crystal; system; functional; remark; result
hexagonal InN (P63mc) in which S substitutes for 2.78% of the N (dopant concentration 8.9×10²⁰ cm⁻³); neutral dopants in a periodic supercell, undoped r2SCAN lattice parameters, without SOC; LAK on r2SCAN geometries; not checked against measurements; dopant scattering potential for electrons (rms matrix element times cell volume, between states 0.55 Å⁻¹ apart and 1.44 eV from the band edge) 33 eV Å³
MgZnO2 (Pmc21) with Zr on 3.12% of the Mg sites (6.6×10²⁰ cm⁻³); ordered alloy, periodic array of neutral dopants, at the undoped r2SCAN lattice, no spin-orbit coupling; r2SCAN meta-GGA; not checked against measurements; dopant scattering potential for electrons (rms matrix element times cell volume, between states 0.56 Å⁻¹ apart and 0.78 eV from the band edge) 89 eV Å³
I-doped 2H-MoS2 (P63/mmc, 6.25% of S sites substituted, 2.3×10²¹ cm⁻³); neutral dopants periodically arranged in the layered bulk, cell fixed to the undoped r2SCAN+rVV10 one, spin-orbit interaction omitted; LAK on r2SCAN+rVV10 geometries; not checked against measurements; dopant scattering potential for electrons (rms matrix element times cell volume, between states 1.14 Å⁻¹ apart and 0.02 eV from the band edge) 42 eV Å³
2H-MoSe2 (space group P63/mmc) with Te replacing 2.08% of the Se atoms (6.7×10²⁰ cm⁻³); neutral dopants periodically arranged in the layered bulk, cell fixed to the undoped r2SCAN+rVV10 one, spin-orbit interaction omitted; TASK on r2SCAN+rVV10 geometries; not checked against measurements; dopant scattering potential for electrons (rms matrix element times cell volume, between states 0.63 Å⁻¹ apart and 0.01 eV from the band edge) 5 eV Å³
BAs (F-43m) with 3.12% of the B atoms replaced by Si (1.1×10²¹ cm⁻³); neutral dopants in a periodic supercell, undoped r2SCAN lattice parameters, without SOC; LAK on r2SCAN geometries; not checked against measurements; dopant scattering potential for electrons (rms matrix element times cell volume, between states 0.66 Å⁻¹ apart and 0.01 eV from the band edge) 17 eV Å³
R3m-phase InGaZnO4 doped on the O site at I/(I + O) = 2.78 at.% (1.4×10²¹ I atoms/cm³); Ga and Zn each in their own layers, supercell of neutral dopants, dopant site with 1 Ga and 3 Zn nearest neighbors, lattice constants from undoped r2SCAN, SOC not included; LAK on r2SCAN geometries; not checked against measurements; dopant scattering potential for electrons (rms matrix element times cell volume, between states 0.73 Å⁻¹ apart and 1.51 eV from the band edge) 37 eV Å³
heavily aluminum-doped GaN (P63mc, 2.78% of the gallium replaced, 1.2×10²¹ dopant atoms/cm³); neutral dopants in a periodic supercell, undoped r2SCAN lattice parameters, without SOC; TASK on r2SCAN geometries; not checked against measurements; dopant scattering potential for electrons (rms matrix element times cell volume, between states 0.61 Å⁻¹ apart and 1.21 eV from the band edge) 21 eV Å³